DFT results

Q: What does LAK give for tetragonal perovskite TiPbO$_{3}$ (remark: doubtful: it includes the strain energy of another functional's geometry)?
A: The E − E(Pm$\bar{3}$m) is -27.06 meV per atom.

Task: estimate the PW91 result for cubic AlF$_{3}$ (input symmetry: R32, No. 155).
Answer: E − E(Pm$\bar{3}$m) 0.00 meV per atom

Q: What does SevenNet-l3i5 (machine-learned potential) give for ZrSrO$_{3}$ in Cmcm?
A: The E − E(Pm$\bar{3}$m) is -47.03 meV per atom.

Q: What does PET-MAD-S 1.6 (machine-learned potential) give for cubic PbHfO3 in Pm-3m (started as Pmmm)?
A: The E − E(Pm$\bar{3}$m) is 0.00 meV per atom.

Task: estimate the WC result for orthorhombic BaGeO$_{3}$.
Answer: E − E(Pm$\bar{3}$m) -84.12 meV per atom

Q: What does r²SCAN give for YF$_{3}$ in Pm$\bar{3}$m (input symmetry: R32, No. 155) (remark: doubtful: it includes the strain energy of another functional's geometry)?
A: The E − E(Pm$\bar{3}$m) is 0.06 meV per atom.

Q: What does GGA-PBEsol give for tetragonal SrHfO3 in I4/mcm?
A: The E − E(Pm$\bar{3}$m) is -37.45 meV per atom.

Task: estimate the PBE0 result for cubic SnBaO$_{3}$ (P4mm before relaxation) (remark: doubtful: it includes the strain energy of another functional's geometry).
Answer: E − E(Pm$\bar{3}$m) 0.02 meV per atom

Q: What does rigid-ion Morse (force field) give for SnSrO$_{3}$ in Cmcm?
A: The E − E(Pm$\bar{3}$m) is 112.1 meV per atom.

Q: What does LDA give for AgRbF$_{3}$ in Pm$\bar{3}$m (relaxed from Cmmm)?
A: The E − E(Pm$\bar{3}$m) is 0.08 meV per atom, the Hill-averaged Poisson ratio is 0.374, the longitudinal sound speed in the polycrystalline material is 4.559 km/s, the transverse wave speed c$_{T}$ in a polycrystalline solid is 2.045 km/s and the Debye temperature from elastic constants is 275.8 K.

Q: What does r²SCAN give for ordered Hg$_{0.75}$Zn$_{0.25}$ in I4/mmm (remark: doubtful: it includes the strain energy of another functional's geometry)?
A: The E − E(Pm$\bar{3}$m) is 0.27 meV per atom.

Task: estimate the PET-MAD-S 1.6 (machine-learned potential) result for clausthalite (PbSe) (remark: doubtful: it includes the strain energy of another functional's geometry).
Answer: E − E(Pm$\bar{3}$m) -263.0 meV per atom

Task: estimate the GGA-PBE result for TiBaO$_{3}$ in Amm2.
Answer: E − E(Pm$\bar{3}$m) -13.99 meV per atom

Task: estimate the LDA result for TaRu3 in P63/mmc (remark: doubtful: it includes the strain energy of another functional's geometry).
Answer: E − E(Pm$\bar{3}$m) 8.96 meV per atom

Q: What does rev-vdW-DF2 give for Sn in Fmmm (remark: doubtful)?
A: The E − E(Pm$\bar{3}$m) is 2.30 meV per atom.

Q: What does LDA give for As in P6$_{3}$/mmc?
A: The E − E(Pm$\bar{3}$m) is 164.4 meV per atom.